Task: estimate the HISS result for Hf4Zr4C4N [C2/m].
Answer: formation energy referenced to the R-3m phases of Hf8C4N and Zr8C4N -2.247 meV/atom

Task: estimate the DFT-PBEsol result for HfZr7C4N [R3m].
Answer: formation energy referenced to the R-3m phases of Hf8C4N and Zr8C4N -0.612 meV/atom